Calculated properties

gaseous Co(iPrCp)2 | ωB97M-V//PBE0-D3(BJ) (remark: a ground state's spin is unsure) | energy of the quartet relative to the doublet 18.8 kJ/mol
gaseous CoCp2 | PW6B95-D3(BJ)//ωB97X-D3(BJ) | energy of the quartet relative to the doublet 14.9 kJ/mol
gaseous IrBr4 | ωB97M(2)//PBE0-D3(BJ) (remark: a ground state's spin is unsure) | energy of the quartet relative to the doublet 16.0 kJ/mol
gaseous Ta(OH)2 | PBE0-D3(BJ) (remark: a ground state's spin is unsure) | energy of the quartet relative to the doublet -8.7 kJ/mol
gaseous RuOF | ωB97M-V//PBE0-D3(BJ) (remark: a ground state's spin is unsure) | energy of the quartet relative to the doublet 32.2 kJ/mol
gaseous ZrF | ωB97M-V//PBE0-D3(BJ) (remark: a ground state's spin is unsure) | energy of the quartet relative to the doublet 15.0 kJ/mol
gaseous TaEt2 | r²SCAN-D4//PBE0-D3(BJ) | energy of the quartet relative to the doublet 4.6 kJ/mol
gaseous Ir(N(CH3)2)F5 | PW6B95-D3(BJ)//ωB97X-D3(BJ) (remark: spin-contaminated; strong spin-orbit coupling is left out) | energy of the quartet relative to the doublet 25.6 kJ/mol
gaseous Ni(CH3N(CH3)CH2CH(CH2)O)(dmap), dmap: 1-dimethylamino-2-propoxide | PW6B95-D3(BJ)//ωB97X-D3(BJ) | energy of the quartet relative to the doublet 16.2 kJ/mol
gaseous Zr(OH) | PBE0-D3(BJ) | energy of the quartet relative to the doublet 3.0 kJ/mol
gaseous TaMe2 | ωB97M(2)//PBE0-D3(BJ) (remark: a ground state's spin is unsure) | energy of the quartet relative to the doublet 8.9 kJ/mol